potassium gadolinium cobalt oxide KGdCoO3 (Cmcm), 155Gd Mössbauer effect | r²SCAN | isomer shift against a source in SmPd3 (Gd): 0.51 mm/s | quadrupole coupling (Gd): 9.65 mm/s | field gradient Vzz (Gd): 21.9 ×10²¹ V/m² | field gradient's asymmetry (Gd): 0.79
Mn2PuGdAs2O2 (P4mm), 155Gd Mössbauer effect | r²SCAN | isomer shift against a source in SmPd3 (Gd): 0.55 mm/s | quadrupole coupling (Gd): 7.16 mm/s | field gradient Vzz (Gd): 16.3 ×10²¹ V/m² | field gradient's asymmetry (Gd): 0.03
rubidium gadolinium yttrium sulfide Rb2GdYS4 (P-3m1), 155Gd Mössbauer effect | r²SCAN+rVV10 | isomer shift against a source in SmPd3 (Gd): 0.51 mm/s | quadrupole coupling (Gd): 1.93 mm/s | field gradient Vzz (Gd): 4.39 ×10²¹ V/m² | field gradient's asymmetry (Gd): 0.01
GdSi3N5 (P212121), 155Gd Mössbauer spectrum | r²SCAN | isomer shift against a source in SmPd3 (Gd): 0.58 mm/s | quadrupole coupling (Gd): -8.52 mm/s | field gradient Vzz (Gd): -19.3 ×10²¹ V/m² | field gradient's asymmetry (Gd): 0.96
Gd-Pd-Ga compound Gd4PdGa12 (Im-3m), 155Gd Mössbauer effect | r²SCAN | isomer shift against a source in SmPd3 (Gd): 0.58 mm/s | quadrupole coupling (Gd): 3.49 mm/s | field gradient Vzz (Gd): 7.92 ×10²¹ V/m² | field gradient's asymmetry (Gd): 0.00
GdAg2In (Fm-3m), 155Gd Mössbauer spectrum | r²SCAN | isomer shift against a source in SmPd3 (Gd): 0.47 mm/s | quadrupole coupling (Gd): -0.11 mm/s | field gradient Vzz (Gd): -0.25 ×10²¹ V/m² | field gradient's asymmetry (Gd): 0.00
Gd-Zn compound GdZn12 (I4/mmm), 155Gd Mössbauer effect | r²SCAN | isomer shift against a source in SmPd3 (Gd): 0.61 mm/s
GdPo (P-6m2), 155Gd Mössbauer spectrum | r²SCAN+rVV10 | isomer shift against a source in SmPd3 (Gd): 0.61 mm/s | quadrupole coupling (Gd): -1.22 mm/s | field gradient Vzz (Gd): -2.77 ×10²¹ V/m² | field gradient's asymmetry (Gd): 0.00